First-principles data

- Rb2InBr5 (space group No. 107): r2SCAN+rVV10 electron density-of-states effective mass 0.49 m_e, N_c at room temperature 8.6e+18 cm^-3, CB1–CB2 separation 1.94 eV, valence-band hole effective mass 2.2 m_e, hole DOS mass m_dh 5.7 m_e, effective valence band density of states (300 K) 3.4e+20 cm^-3
- RbGa(HPO3)2 (space group No. 186): r²SCAN electron density-of-states effective mass 0.59 m_e, N_c at room temperature 1.1e+19 cm^-3, CB1–CB2 separation 0.18 eV, valence-band hole effective mass 1.9 m_e, hole DOS mass m_dh 3.7 m_e, effective valence band density of states (300 K) 1.8e+20 cm^-3
- Cd2Fe(PO4)2 (space group P-1): r2SCAN+U electron density-of-states effective mass 0.46 m_e, N_c at room temperature 7.9e+18 cm^-3, energy difference from the first conduction band to the next with the same spin 0.86 eV, hole DOS mass m_dh 29 m_e, effective valence band density of states (300 K) 3.8e+21 cm^-3, spacing between the uppermost valence band and the next one of like spin 0.51 eV
- CsScGeCl6 (space group No. 149): r2SCAN+rVV10 electron density-of-states effective mass 29 m_e, N_c at room temperature 4e+21 cm^-3, CB1–CB2 separation 0.00 eV, valence-band hole effective mass 24 m_e, hole DOS mass m_dh 22 m_e, effective valence band density of states (300 K) 2.6e+21 cm^-3
- Rb7O2I3 (space group No. 65): r2SCAN+rVV10 electron density-of-states effective mass 0.34 m_e, N_c at room temperature 5e+18 cm^-3, CB1–CB2 separation 0.53 eV, valence-band hole effective mass 1.5 m_e, hole DOS mass m_dh 3.3 m_e, effective valence band density of states (300 K) 1.5e+20 cm^-3
- SbI3Br2Cl6 (space group No. 2): r2SCAN+rVV10 electron density-of-states effective mass 3.9 m_e, N_c at room temperature 1.9e+20 cm^-3, CB1–CB2 separation 0.53 eV, valence-band hole effective mass 3.0 m_e, hole DOS mass m_dh 5.5 m_e, effective valence band density of states (300 K) 3.2e+20 cm^-3
- Cs3Ba2PuO6 (space group No. 12): r²SCAN electron density-of-states effective mass 24 m_e, N_c at room temperature 3e+21 cm^-3, energy difference from the first conduction band to the next with the same spin 0.39 eV, valence-band hole effective mass 14 m_e, hole DOS mass m_dh 15 m_e, effective valence band density of states (300 K) 1.4e+21 cm^-3
- Ac3Mg2VO9 (space group P-3m1): r²SCAN electron density-of-states effective mass 5.5 m_e, N_c at room temperature 3.2e+20 cm^-3, CB1–CB2 separation 0.10 eV, valence-band hole effective mass 2.0 m_e, hole DOS mass m_dh 3.9 m_e, effective valence band density of states (300 K) 1.9e+20 cm^-3
- GeSeBr2 (space group No. 52): r2SCAN+rVV10 electron density-of-states effective mass 0.64 m_e, N_c at room temperature 1.3e+19 cm^-3, CB1–CB2 separation 0.00 eV, valence-band hole effective mass 2.8 m_e, hole DOS mass m_dh 5.0 m_e, effective valence band density of states (300 K) 2.8e+20 cm^-3
- C5H3N3OS (space group No. 15): r2SCAN+rVV10 electron density-of-states effective mass 1.8 m_e, N_c at room temperature 6.2e+19 cm^-3, CB1–CB2 separation 0.00 eV, valence-band hole effective mass 2.0 m_e, hole DOS mass m_dh 2.4 m_e, effective valence band density of states (300 K) 9.4e+19 cm^-3
- Rb3HBrCl (space group P21/m): r2SCAN+rVV10 electron density-of-states effective mass 1.7 m_e, N_c at room temperature 5.7e+19 cm^-3, CB1–CB2 separation 0.57 eV, valence-band hole effective mass 8.8 m_e, hole DOS mass m_dh 14 m_e, effective valence band density of states (300 K) 1.3e+21 cm^-3
- BaCaCo2Fe2O7 (space group No. 1): r2SCAN+U electron density-of-states effective mass 18 m_e, N_c at room temperature 2e+21 cm^-3, energy difference from the first conduction band to the next with the same spin 0.11 eV, valence-band hole effective mass 15 m_e, hole DOS mass m_dh 10 m_e, effective valence band density of states (300 K) 7.9e+20 cm^-3
- ZnMnIn2Br6 (space group No. 1): r2SCAN+U+rVV10 electron density-of-states effective mass 2.3 m_e, N_c at room temperature 8.5e+19 cm^-3, energy difference from the first conduction band to the next with the same spin 0.05 eV, valence-band hole effective mass 5.2 m_e, hole DOS mass m_dh 7.6 m_e, effective valence band density of states (300 K) 5.3e+20 cm^-3
- Li2PaRuO6 (space group No. 148): r²SCAN electron density-of-states effective mass 3.5 m_e, N_c at room temperature 1.6e+20 cm^-3, energy difference from the first conduction band to the next with the same spin 0.26 eV, valence-band hole effective mass 3.0 m_e, hole DOS mass m_dh 3.6 m_e, effective valence band density of states (300 K) 1.7e+20 cm^-3
- In2Se3 (space group No. 148): r2SCAN+rVV10 electron density-of-states effective mass 0.065 m_e, N_c at room temperature 4.1e+17 cm^-3, CB1–CB2 separation 2.24 eV, valence-band hole effective mass 0.69 m_e, hole DOS mass m_dh 3.5 m_e, effective valence band density of states (300 K) 1.7e+20 cm^-3
- CaSn(CO3)2 (space group No. 148): r²SCAN electron density-of-states effective mass 3.6 m_e, N_c at room temperature 1.7e+20 cm^-3, CB1–CB2 separation 0.84 eV, valence-band hole effective mass 4.6 m_e, hole DOS mass m_dh 12 m_e, effective valence band density of states (300 K) 1.1e+21 cm^-3
- FeTiSbO6 (space group No. 102): r2SCAN+U electron density-of-states effective mass 4.0 m_e, N_c at room temperature 2e+20 cm^-3, energy difference from the first conduction band to the next with the same spin 0.22 eV, valence-band hole effective mass 1.7 m_e, hole DOS mass m_dh 1.7 m_e, effective valence band density of states (300 K) 5.5e+19 cm^-3
- Bi2MoO6 (space group No. 61): r²SCAN electron density-of-states effective mass 0.99 m_e, N_c at room temperature 2.5e+19 cm^-3, CB1–CB2 separation 0.00 eV, valence-band hole effective mass 2.7 m_e, hole DOS mass m_dh 8.7 m_e, effective valence band density of states (300 K) 6.4e+20 cm^-3
- K2LaIO6 (space group Fm-3m): r²SCAN electron density-of-states effective mass 1.2 m_e, N_c at room temperature 3.2e+19 cm^-3, CB1–CB2 separation 2.24 eV, valence-band hole effective mass 2.7 m_e, hole DOS mass m_dh 10 m_e, effective valence band density of states (300 K) 8.5e+20 cm^-3
- Al4GeS7 (space group No. 31): r²SCAN electron density-of-states effective mass 1.4 m_e, N_c at room temperature 4e+19 cm^-3, CB1–CB2 separation 0.00 eV, valence-band hole effective mass 3.7 m_e, hole DOS mass m_dh 8.5 m_e, effective valence band density of states (300 K) 6.3e+20 cm^-3
- Na3Ta2NbN6 (space group No. 12): r²SCAN electron density-of-states effective mass 1.7 m_e, N_c at room temperature 5.5e+19 cm^-3, CB1–CB2 separation 0.60 eV, valence-band hole effective mass 0.43 m_e, hole DOS mass m_dh 1.5 m_e, effective valence band density of states (300 K) 4.6e+19 cm^-3
- Y3Ag3Bi4 (space group No. 220): r2SCAN+rVV10 electron density-of-states effective mass 0.63 m_e, N_c at room temperature 1.3e+19 cm^-3, CB1–CB2 separation 0.00 eV, valence-band hole effective mass 0.82 m_e, hole DOS mass m_dh 4.3 m_e, effective valence band density of states (300 K) 2.2e+20 cm^-3
- TlLaTiO4 (space group No. 129): r2SCAN+rVV10 electron density-of-states effective mass 2.3 m_e, N_c at room temperature 8.8e+19 cm^-3, CB1–CB2 separation 0.00 eV, valence-band hole effective mass 1.1 m_e, hole DOS mass m_dh 3.3 m_e, effective valence band density of states (300 K) 1.5e+20 cm^-3
- RaNi2S4 (space group No. 11): r²SCAN electron density-of-states effective mass 3.4 m_e, N_c at room temperature 1.5e+20 cm^-3, CB1–CB2 separation 0.00 eV, valence-band hole effective mass 3.1 m_e, hole DOS mass m_dh 4.2 m_e, effective valence band density of states (300 K) 2.2e+20 cm^-3
- ordered Cs0.25K0.5Li0.25Br (space group No. 63): r2SCAN+rVV10 electron density-of-states effective mass 0.39 m_e, N_c at room temperature 6.1e+18 cm^-3, CB1–CB2 separation 0.64 eV, valence-band hole effective mass 4.6 m_e, hole DOS mass m_dh 7.3 m_e, effective valence band density of states (300 K) 4.9e+20 cm^-3
- Rb2Ag2SrCl6 (space group C2/m): r2SCAN+rVV10 electron density-of-states effective mass 0.48 m_e, N_c at room temperature 8.4e+18 cm^-3, CB1–CB2 separation 1.65 eV, valence-band hole effective mass 2.5 m_e, hole DOS mass m_dh 3.0 m_e, effective valence band density of states (300 K) 1.3e+20 cm^-3
- Ca3Cu2Zn2P4 (space group No. 164): r²SCAN electron density-of-states effective mass 1.5 m_e, N_c at room temperature 4.8e+19 cm^-3, CB1–CB2 separation 0.14 eV, valence-band hole effective mass 0.28 m_e, hole DOS mass m_dh 0.67 m_e, effective valence band density of states (300 K) 1.4e+19 cm^-3
- Nb4Co5Bi5 (space group No. 82): r²SCAN electron density-of-states effective mass 3.3 m_e, N_c at room temperature 1.5e+20 cm^-3, CB1–CB2 separation 0.02 eV, valence-band hole effective mass 2.1 m_e, hole DOS mass m_dh 6.1 m_e, effective valence band density of states (300 K) 3.7e+20 cm^-3
- Cr3SeBr7 (space group No. 156): r2SCAN+U+rVV10 electron density-of-states effective mass 3.2 m_e, N_c at room temperature 1.4e+20 cm^-3, energy difference from the first conduction band to the next with the same spin 0.00 eV, ΔE from CBM to opposite-spin CBM 1.27 eV, valence-band hole effective mass 4.1 m_e, hole DOS mass m_dh 5.5 m_e
- Co3TeO6 (space group No. 15): r2SCAN+U electron density-of-states effective mass 0.40 m_e, N_c at room temperature 6.2e+18 cm^-3, energy difference from the first conduction band to the next with the same spin 0.96 eV, valence-band hole effective mass 11 m_e, hole DOS mass m_dh 7.9 m_e, effective valence band density of states (300 K) 5.6e+20 cm^-3
- SbNS2F6 (space group C2/m): r2SCAN+rVV10 electron density-of-states effective mass 10 m_e, N_c at room temperature 8.4e+20 cm^-3, CB1–CB2 separation 0.05 eV, valence-band hole effective mass 4.0 m_e, hole DOS mass m_dh 6.3 m_e, effective valence band density of states (300 K) 4e+20 cm^-3
- Li2ZnSnSe4 (space group Pc): r²SCAN electron density-of-states effective mass 0.34 m_e, N_c at room temperature 5e+18 cm^-3, CB1–CB2 separation 0.29 eV, valence-band hole effective mass 1.1 m_e, hole DOS mass m_dh 1.3 m_e, effective valence band density of states (300 K) 3.8e+19 cm^-3